First-principles data

With r2SCAN+rVV10, we obtain for monolayer MoSe2/HfSiS a unrelaxed work of separation of 0.304 J/m², a spacing of 3.40 Å, a work function of the contact of 4.698 eV and a change of vacuum level on adding the sheet of 0.078 eV.
With r2SCAN with HSE06 band edges, we obtain for VSi2 on Si(001), with segregated Ca (remark: this method failed its lab check) an electron barrier of 0.42 eV and a hole barrier of 0.69 eV.
With DFT (r2SCAN), we obtain for a MoNi4 contact on diamond(001) an interface energy of 2.98 J/m².
Calculations on an AlGaP (Al content 56.25%)/AlGaP (Al content 68.75%) heterostructure on GaP(001) with HSE06+SOC yield an electron barrier from the first layer into the second of -0.076 eV, a hole barrier from the first layer into the second of 0.068 eV, a theoretical first layer's gap of 2.211 eV and a theoretical second layer's gap of 2.203 eV.
Calculations on tetragonal Ir3Si(001) on top of hexagonal CdSe(11-20) with r2SCAN+rVV10 with HSE06 band edges (remark: this method failed a lab check: a barrier's change between two metals on one substrate) yield an electron barrier of -0.36 eV and a hole barrier of 1.82 eV.
With DFT (r2SCAN), we obtain for an a-Pr0.8Be0.2O0.85N0.37/GaN stack (remark: a learned potential made the glass) an insulator density of 5.993 g/cm³ and an insulator's optical permittivity of 4.992.
With HSE06+SOC, we obtain for an In0.75Ga0.25As0.75Sb0.25/InAs heterostructure on InAs(001) an electron barrier from the first layer into the second of -0.061 eV, a hole barrier from the first layer into the second of 0.223 eV, a theoretical first layer's gap of 0.137 eV and a theoretical second layer's gap of 0.300 eV.
Calculations on ScAg4 on Ga2AsP(001) with DFT (r2SCAN) yield an interface energy of 0.15 J/m².
Calculations on a LaIr2 contact on SiGe(001) with DFT (r2SCAN) yield an interface energy of -0.33 J/m².
With r2SCAN+rVV10, we obtain for monolayer SnS2/Sc(0001) (remark: the sheet didn't stay whole) a unrelaxed work of separation of 9.665 J/m², a spacing of 1.301 Å, a work function of the contact of 3.672 eV and a change of vacuum level on adding the sheet of 2.334 eV.
Calculations on cubic TiC(100) grown on orthorhombic Sr2In2O5(100) with r2SCAN+rVV10 yield a shortest distance across of 1.84 Å.
With r2SCAN+rVV10, we obtain for trigonal La2O3(01-11) grown on orthorhombic AlGaN2(100) [wurtzite (11-20)] a work of separation of 2.16 J/m², a shortest distance across of 1.82 Å and an interface dipole of -1.78 eV.
With dielectric-dependent PBE0, we obtain for an a-Ti0.9Ta0.1O2.05/InAlAs2 stack (remark: a learned potential made the glass; this method failed its lab check) a theoretical insulator gap of 4.654 eV.
Calculations on Pt substituting for Sc at the ScSi(010)/Si(001) interface (areal density 1.69 × 10¹⁴ cm⁻²) with hybrid DFT (HSE06) (remark: another sort of site lies lower; an idealized interface; the same calculation in r2SCAN failed its lab check) yield an energy relative to the main interface site (in place of Si, in the second atomic layer of Si) of -0.28 eV, an energy relative to the main interface site (in place of Sc, in the first atomic layer of ScSi) of 0.00 eV and an energy relative to the main interface site (in place of Sc, in the interior of ScSi) of 0.91 eV.
Calculations on a ScPt contact on AlGaN2(000-1) with DFT (r2SCAN) yield an interface energy of 0.52 J/m².
With r2SCAN+rVV10, we obtain for P63mc MgTe(11-20) on C2/m As2Te3(001) a work of separation of 0.23 J/m², a shortest distance across of 2.79 Å and an interface dipole of 0.34 eV.
Calculations on cubic LaSe(100) grown on tetragonal CdSnAs2(100) with r2SCAN+rVV10 yield a shortest distance across of 3.01 Å and an interface dipole of -1.94 eV.
With DFT (r2SCAN), we obtain for largely disordered RuZr on amorphous HfO2 (remark: a learned potential made the glass) a work function of the parted electrode of 3.387 eV and a unrelaxed work of separation of 4.176 J/m².
Calculations on the orthorhombic CaPtO3(010)/tetragonal CuBS2(110) heterojunction with r2SCAN+rVV10 with HSE06 band edges yield a valence offset (film less substrate) of -0.63 eV and a conduction offset (film less substrate) of -0.26 eV.
With DFT (r2SCAN), we obtain for the crystalline Ti3VN4/a-HfO2 interface, interfacial oxygen 2 nm⁻² (remark: a learned potential made the glass; this method failed its lab check) an effective work function of 4.450 eV.
With r2SCAN+rVV10 with HSE06 band edges, we obtain for the tetragonal CuGaTe2(110)/cubic GaSb(110) heterojunction a valence offset (film less substrate) of -0.35 eV.
Calculations on the rhombohedral MgTiO3(10-14)/cubic BN(110) heterojunction with r2SCAN+rVV10 with HSE06 band edges yield a valence offset (film less substrate) of -2.56 eV and a conduction offset (film less substrate) of -3.09 eV.
With DFT (r2SCAN), we obtain for an a-La0.8Ta0.2O1.7/Si stack (remark: a learned potential made the glass; this method failed its lab check) an insulator density of 6.634 g/cm³ and an insulator's optical permittivity of 4.224.
With DFT (r2SCAN), we obtain for crystalline Ti3Rh on amorphous HfO2 with 7 O/nm² between them (remark: a learned potential made the glass; this method failed its lab check) an effective work function of 3.823 eV.
With r2SCAN+rVV10 with HSE06 band edges, we obtain for P-6m2 TaN(10-11) on P21/m PbTi3O7(100) (remark: this method failed a lab check: a barrier's change between two metals on one substrate) an electron barrier of 0.51 eV and a hole barrier of 2.78 eV.
Calculations on a VGe2 contact on AlN(000-1) with r2SCAN with HSE06 band edges (remark: this method failed its lab check) yield an electron barrier of 2.50 eV and a hole barrier of 3.11 eV.
Calculations on orthorhombic PtGe2(010) grown on orthorhombic SnS(100) with r2SCAN+rVV10 (remark: this method failed a lab check: work of separation) yield a work of separation of 0.64 J/m².
With DFT (r2SCAN), we obtain for a VPd3 contact on β-Ga2O3(001) an interface energy of 1.23 J/m².
Calculations on interstitial sodium at the interface of Si0.75Ge0.25 grown on (001)-oriented silicon (areal density 1.69 × 10¹⁴ cm⁻²) with DFT (r2SCAN) (remark: the alloy is an ordered stand-in) yield a segregation energy (from the interior of Si) of -0.16 eV, a segregation energy (from the interior of Si0.75Ge0.25) of 0.01 eV and a partition energy (inside Si0.75Ge0.25 less inside Si) of -0.17 eV.
Calculations on a vertical HfSeS/ZrSeS heterostructure of monolayers with r2SCAN+rVV10 with HSE06 band edges yield an electron barrier from the lower sheet into the upper of 0.138 eV.
Calculations on hexagonal Cr2AlC(0001) grown on tetragonal Y2BiO2(001) with r2SCAN+rVV10 yield a work of separation of 2.90 J/m², a shortest distance across of 2.53 Å and a contact potential of -0.20 eV.
With hybrid DFT (HSE06), we obtain for C in place of Si at the interface of ScSi(010) on Si(001) (1.69×10¹⁴ per cm²) (remark: another sort of site lies lower; the Fermi level reaches a band edge; a lone dopant may differ; an idealized interface; the same calculation in r2SCAN failed its lab check) a shift of the electron barrier (doped less clean) of 0.32 eV.